Computed values

We ran r2SCAN meta-GGA on MoP2 (No. 36) (-2% biaxial strain in the (100) plane) and found that its density of electronic states g(E) within roughly 0.2 eV on either side of the Fermi level is 0.173 states/eV per atom, its strain-induced change in total energy is 15.64 meV atom⁻¹ and its average in-plane normal stress (+ tensile, − compressive) is -8.610 GPa.
We ran r2SCAN meta-GGA on Ta2Cu (No. 11) and found that its density of electronic states g(E) within roughly 0.2 eV on either side of the Fermi level is 0.892 states/eV per atom.
When Mo3S4Se2 (No. 156) is calculated with r2SCAN+rVV10, the density of electronic states g(E) within roughly 0.2 eV on either side of the Fermi level is 0.416 states/eV per atom.
When La6LuScO2 (No. 225) (+0.5% biaxial strain in the (001) plane) is calculated with r2SCAN meta-GGA, the density of electronic states g(E) within roughly 0.2 eV on either side of the Fermi level is 0.835 states/eV per atom, the strain-induced change in total energy is 0.389 meV atom⁻¹ and the average in-plane normal stress (+ tensile, − compressive) is 0.456 GPa.
We ran optB88-vdW on Mn5Si (No. 155) (remark: doubtful: the cell isn't fully relaxed) and found that its density of electronic states g(E) within roughly 0.2 eV on either side of the Fermi level is 1.442 states/eV per atom, its spin polarisation near the Fermi level is 17.90 % and its maximum local spin moment is 0.646 Bohr magnetons.
We ran rev-vdW-DF2 on Sn3Ge6Si (R3m) and found that its density of electronic states g(E) within roughly 0.2 eV on either side of the Fermi level is 0.070 states/eV per atom.
We ran DFT-LDA on L12 TiCo3 (-1.2% biaxial strain in the (111) plane) and found that its density of electronic states g(E) within roughly 0.2 eV on either side of the Fermi level is 1.273 states/eV per atom, its average vF is 2.516 10⁵ m/s, its maximum local spin moment is 0.000 Bohr magnetons, its strain-induced change in total energy is 5.746 meV atom⁻¹ and its average in-plane normal stress (+ tensile, − compressive) is -7.380 GPa.
When HfAg5 (No. 123) is calculated with r2SCAN meta-GGA, the density of electronic states g(E) within roughly 0.2 eV on either side of the Fermi level is 0.506 states/eV per atom, the direction-averaged Drude plasma frequency is 5.719 eV, the free-carrier plasma energy in the ab plane is 6.035 eV, the Drude plasma energy ħω_p along the c axis is 5.029 eV, the direction-averaged ρλ is 10.78 10⁻¹⁶ Ω m² and the ρλ perpendicular to the c-axis is 9.352 10⁻¹⁶ Ω m².
We ran r2SCAN+rVV10 on BaMgGa3 (No. 119) and found that its density of electronic states g(E) within roughly 0.2 eV on either side of the Fermi level is 0.338 states/eV per atom.
We ran r2SCAN+D3(BJ) on ScGe2 (No. 63) (+2% biaxial strain in the (001) plane, other dimensions held) and found that its density of electronic states g(E) within roughly 0.2 eV on either side of the Fermi level is 0.397 states/eV per atom, its strain-induced change in total energy is 8.600 meV atom⁻¹ and its average in-plane normal stress (+ tensile, − compressive) is 3.636 GPa.
When Ba5In (P4/mmm) (+2.4% biaxial strain in the (100) plane, other dimensions held) is calculated with r2SCAN+SOC, the density of electronic states g(E) within roughly 0.2 eV on either side of the Fermi level is 1.433 states/eV per atom, the strain-induced change in total energy is 5.069 meV atom⁻¹ and the average in-plane normal stress (+ tensile, − compressive) is 0.593 GPa.
We ran MS-B86bl on Hf2S (No. 194) (+1.5% biaxial strain in the (0001) plane) and found that its density of electronic states g(E) within roughly 0.2 eV on either side of the Fermi level is 0.391 states/eV per atom, its strain-induced change in total energy is 5.716 meV atom⁻¹ and its average in-plane normal stress (+ tensile, − compressive) is 3.370 GPa.
When TaNiRhZn (No. 119) (on the lattice of TaIrRhZn) is calculated with HSE06 hybrid DFT, the density of electronic states g(E) within roughly 0.2 eV on either side of the Fermi level is 0.433 states/eV per atom, the spin polarisation near the Fermi level is 30.86 % and the maximum local spin moment is 0.610 Bohr magnetons.
When Mn2CoGa (No. 216) (+2.4% biaxial strain in the (111) plane, other dimensions held) is calculated with MS-PBEl, the density of electronic states g(E) within roughly 0.2 eV on either side of the Fermi level is 0.315 states/eV per atom, the average vF is 5.497 10⁵ m/s, the spin polarisation near the Fermi level is 59.41 %, the maximum local spin moment is 3.614 Bohr magnetons, the strain-induced change in total energy is 15.03 meV atom⁻¹ and the average in-plane normal stress (+ tensile, − compressive) is 8.517 GPa.
We ran HISS on Cu2In2SnSb (No. 115) and found that its density of electronic states g(E) within roughly 0.2 eV on either side of the Fermi level is 0.315 states/eV per atom.
We ran BEEF-vdW on AlLaPtAu (No. 160) and found that its density of electronic states g(E) within roughly 0.2 eV on either side of the Fermi level is 0.625 states/eV per atom and its average vF is 5.346 10⁵ m/s.
We ran HSE06 hybrid DFT on Pt2Ge (No. 139) and found that its density of electronic states g(E) within roughly 0.2 eV on either side of the Fermi level is 0.217 states/eV per atom and its average vF is 12.50 10⁵ m/s.
We ran SCAN on Cu3PSe4 (No. 215) (-1% biaxial strain in the (001) plane) and found that its density of electronic states g(E) within roughly 0.2 eV on either side of the Fermi level is 0.297 states/eV per atom.
When Ba2CuO3 (No. 71) is calculated with r2SCAN+D4, the density of electronic states g(E) within roughly 0.2 eV on either side of the Fermi level is 0.115 states/eV per atom.
When TiHfMoC3 (Imm2) is calculated with vdW-DF-C09, the density of electronic states g(E) within roughly 0.2 eV on either side of the Fermi level is 0.328 states/eV per atom.
When AgCuAu2 (No. 25) is calculated with WC, the density of electronic states g(E) within roughly 0.2 eV on either side of the Fermi level is 0.300 states/eV per atom and the average vF is 10.22 10⁵ m/s.
When TaVTi4Ga2 (I4/mmm) is calculated with r2SCAN meta-GGA, the density of electronic states g(E) within roughly 0.2 eV on either side of the Fermi level is 0.946 states/eV per atom, the spin polarisation near the Fermi level is -5.22 % and the maximum local spin moment is 1.952 Bohr magnetons.
We ran DFT-LDA on HfTiMoPd (No. 99) and found that its density of electronic states g(E) within roughly 0.2 eV on either side of the Fermi level is 0.630 states/eV per atom and its average vF is 3.676 10⁵ m/s.
We ran MS-B86bl on Ti2GaAl (No. 225) (on the lattice of Sc2GaAl) and found that its density of electronic states g(E) within roughly 0.2 eV on either side of the Fermi level is 1.043 states/eV per atom, its average vF is 2.939 10⁵ m/s, its spin polarisation near the Fermi level is 36.22 % and its maximum local spin moment is 0.688 Bohr magnetons.